Computed values

With optB88-vdW, we obtain for TaNbWZn (I4/mmm) (remark: doubtful: it includes the strain energy of another functional's geometry) a mixing energy relative to Nb$_2$WZn and Ta$_2$WZn in the P4/mmm structure of 0.663 meV/atom.